Gd3NbO7 in C2221, +1.5% shear strain between [010] and [100]
functional: r2SCAN
maximum site-projected spin moment: 6.750 Bohr magnetons

PdAgSb4 in #123
functional: r2SCAN
mean atomic volume: 25.3 Å3/atom

PbFI, sheet, +2% uniaxial strain in its plane, at right angles to a shortest lattice vector
functional: r2SCAN
wavenumber of the lowest-lying optical phonon at the Brillouin zone centre (negative if imaginary): 32.20 cm^-1

Ba2OHI in P1
functional: HSE06
remark: doubtful: it includes the strain energy of another functional's geometry
total energy with respect to the C2/m-ordered phase: 40.78 meV per atom

ordered Ta0.5Nb0.5Te2 in #160
functional: optB86b-vdW
DOS near E_F (about ±0.2 eV): 0.733 states/eV per atom

ordered InOCl0.5Br0.5 in #25
functional: MACE-MPA-0+D3(BJ) (machine-learned potential)
polycrystalline shear modulus in the Voigt-Reuss-Hill approximation: 19.07 GPa
aggregate Young's modulus Y (VRH): 46.07 GPa
isotropic Poisson ratio (VRH): 0.208

COSe in #160, +4.5% equibiaxial strain in (10-10)
functional: HSE06+D3
lattice parameter c: 6.307 Å
theoretical density: 2.160 g/cm³
⟨d_NN⟩: 1.340 Å
minimum distance from C to its nearest neighbors: 1.158 Å
maximum distance from C to its first-shell neighbors: 1.158 Å
lattice strain Δd/d_0 of the (10-10) planes: -2.171 %

Pd3In in #221
functional: WC
DOS near E_F (about ±0.2 eV): 0.857 states/eV per atom
mean magnitude of the group velocity on the Fermi surface: 3.410 10⁵ m/s